Simulation summary

Formula; Space group; Case; Method; Remark; Result
H interstitial near the interface of coherent Si0.5Ge0.5 on Si(001); -; depth 1.4 Å in Si0.5Ge0.5 from interface 1, 1 Ge + 1 Si neighbours for q = +1, 1 Si for q = -1; HSE06; "one site in one model; its depth differs with its charge"; "net magnetic moment (spin only) in charge state +1 0.00 Bohr magnetons; shortest bond length of the H atom, to Si, charge state +1 1.555 angstrom; IAO partial charge on H (charge state +1) -0.12 e"
gas-phase dissociation SiF3(SMe)⁻ (in loosely held pieces) → SiF3⁻ + SMe; -; -; ωB97M-V//ωB97X-D3(BJ); not checked against measurements; E_diss at 0 K 2.19 eV
gaseous C12H32GeN4 (SMILES CC(C)[NH][Ge]([NH]C(C)C)([NH]C(C)C)[NH]C(C)C); -; from the crystal with space group C2, 1 formula unit per primitive cell, hypothetical packing copied from the Si analogue; rev-vdW-DF2; -; "permanent electric dipole moment (μ) 0.01 D; average germanium–nitrogen bond length 1.842 angstrom"
bare amorphous InGaZnO4 substrate; -; C atom (bonded to H and 2 O) of intact adsorbed HCOOH, 0.86 nm⁻² coverage; r²SCAN+rVV10; "one small patch, and a learned potential made the glass; at best metastable, as a reacted form is lower"; "d(C–H) 1.09 angstrom; d_min(C–O) 1.24 angstrom; longest C–O bond length 1.28 angstrom; height above the topmost non-hydrogen atom of the adsorbate-free surface 1.0 angstrom"
Ni5Ga3; Cmmm; structure optimized with r2SCAN, axes chosen so that b > a > c; r²SCAN+SOC; -; "ballistic-limit conductance per cross-sectional area, current crossing the (001) plane 0.586 ×10¹⁵ S/m²; ballistic-limit conductance per cross-sectional area, current crossing the (100) plane 0.645 ×10¹⁵ S/m²; ballistic-limit conductance per cross-sectional area, current crossing the (010) plane 0.484 ×10¹⁵ S/m²; ballistic-limit conductance per cross-sectional area, current crossing the (110) plane 0.569 ×10¹⁵ S/m²; ballistic-limit conductance per cross-sectional area, current crossing the (101) plane 0.592 ×10¹⁵ S/m²; ballistic-limit conductance per cross-sectional area, current crossing the (011) plane 0.578 ×10¹⁵ S/m²"
reaction Ti(cyclo[CCHCHCHCH])Cl3* → TiCl3* + cyclo[CCHCHCHCH]* on Si-terminated TiSi(210) (axes b < c < a); -; -; rev-vdW-DF2; "this method missed its lab check; a bond is so stretched that an adsorbate may be little more than its pieces"; activation energy from the adsorbed reactant 0.18 eV
ZrO2:Gd,Ge (P21/c monoclinic), Gd on 6.25% and Ge on 3.12% of cation sites, compensating vacancies on 1.56% of O sites; -; relaxed lattice parameters and positions (zero stress), one Zr29Gd2GeO63 SQS, no configurational averaging; HSE06 on r²SCAN+rVV10 geometries; "not checked against measurements; 4f levels left out"; calculated band gap (counting any defect levels) 5.2 eV
Ni-site Mn at the (110) twin boundary in NiSi (MnP structure type); -; 0.68 nm² per solute atom; r2SCAN; "not checked against measurements; the fracture surfaces are metastable"; "free-surface minus interface segregation energy per solute atom (Rice-Wang, negative = embrittling), with the most stable site on either fracture surface -0.19 eV; ΔW_sep per unit area with the solute on its preferred fracture surface, at the most stable site -0.04 J/m^2; solute segregation energy to the free surface of NiSi, substitutional bulk reference, most favourable site on either fracture surface (negative favours segregation) -0.33 eV"
(2×1)-reconstructed Ge(100) surface with each dimer atom capped by a single Br; -; "etch step (*Ge)2GeBr2 + HBr(g) → (*Ge)GeBr3 + *GeH (HBr breaking the Ge-Ge back bond; once the site has reacted with 1 Br2), 1.28 nm² surface cell"; rev-vdW-DF2//r²SCAN+rVV10; "not checked against measurements; includes the strain of a crowded layer; one ligand starts as a bridge to another atom; other bonds change too"; ΔE_rxn from isolated reactants to product 1.28 eV
clean Si(001)-2×1 at an in-plane strain of −3.0%; -; reaction C (adatom) + Si (top layer) → C (top layer) + Si (adatom) (an adatom's exchange into the top layer), 2.22 nm² surface cell; RPBE//r²SCAN+rVV10; not checked against measurements; "activation energy barrier (Ea) 0.98 eV; reverse barrier 1.50 eV"
Os_W in free-standing monolayer 2H-WSe2; -; -; rev-vdW-DF2; not checked against measurements; formation energy for charge state q = 0, with μ_Os from hexagonal close-packed Os and μ_W from body-centered cubic W 2.57 eV
gas-phase dissociative electron attachment e⁻ + SiCp → Si⁻ + Cp; -; -; r²SCAN-D4//ωB97X-D3(BJ); not checked against measurements; 0 K thermochemical threshold energy 1.53 eV
(010)-oriented β-Ga2O3 with a hydroxylated surface (5.8 bridging and 5.8 terminal OH per nm²), treated with HCl to an adsorbed density of 2.9 nm⁻²; -; 1.37 nm² surface cell; r²SCAN+rVV10; from a provisional projection; "average Ga-O back-bond ICOHP before surface modification (bonds that stay intact, surface Ga that receives 1 added Cl) -5.05 eV; final-state average ICOHP of the unbroken back bonds to O of surface Ga atoms having 1 added Cl neighbors -4.88 eV"
Ta(Hf) substitutional point defect at the 180° domain wall with (100) wall plane in FE orthorhombic Pca2_1 Hf0.5Zr0.5O2; -; with the tetragonal pattern reversed and the polar layers in register, cations ordered in planes that alternate along c, charge +1, defect at (0, 0, 0) of the non-polar parent's cell, one defect per 51 Å² of wall, wall moving with oxygen crossing the cation plane; PBEsol on r²SCAN+rVV10 geometries; not checked against measurements; pristine-wall migration barrier for the same area of wall 0.116 eV
formation of IrH(CO)2 and SiHCl2OC(CH3)(CHC(CH3)(O)) from Ir(acac)(CO)2 and SiH2Cl2 via gas-phase ligand exchange; -; acac: acetylacetonate; ωB97M-V//ωB97X-D3(BJ); "not checked against measurements; the saddle lies below the separated products"; activation enthalpy at 298 K relative to the separated reactants on the singlet surface 85.8 kJ/mol
mixed-dimer (2×4) reconstruction of clean InP(001); -; neutral Si atom on P's site, 2.77 nm² surface cell; RPBE//r²SCAN+rVV10; "r2SCAN+rVV10 missed its lab check; a carrier lies partly on the slab's underside"; "segregation energy from the seventh atomic layer to the top atomic layer (negative if favourable) -0.27 eV; segregation energy from the seventh atomic layer to the third atomic layer (negative if favourable) -0.28 eV; segregation energy from the seventh atomic layer to the fifth atomic layer (negative if favourable) -0.10 eV"